formula & case & theory & remark & result \\
\hline
Cl-terminated α-cristobalite SiO$_2$(101) (4.9 Cl/nm²) & C atom (in CH3; bonded to 3 H, and to Si of the surface) of reacted GaMe3 (split into C2H6ClGa (with Cl from the slab, with no bond to the surface) and CH3 (on Si)), 0.61 nm⁻² coverage & r2SCAN on r2SCAN+rVV10 geometries & other products may be lower & Bader charge of C (ground state) -0.76 e; Bader charge of C (with the core hole, counting its charge) -1.47 e; adsorbate's gain of Bader electrons with the core hole (which overstates the charge transfer) 0.21 \\
OH-terminated amorphous Al$_2$O$_3$ (7.2 OH nm⁻²) & C atom (bonded to 2 H, N and C; one of 8 alike) of intact adsorbed Hf(NEt2)4, 0.45 nm⁻² coverage & r2SCAN on r2SCAN+rVV10 geometries & one small patch, and a learned potential made the glass; the surface is metastable, as it has a lower form; at best metastable, as a reacted form is lower & Bader charge of C (ground state) 0.54 e; Bader charge of C (with the core hole, counting its charge) -0.72 e; adsorbate's gain of Bader electrons with the core hole (which overstates the charge transfer) 0.07; range of the initial-state C 1s shifts over the like atoms (highest less lowest) 0.51 eV \\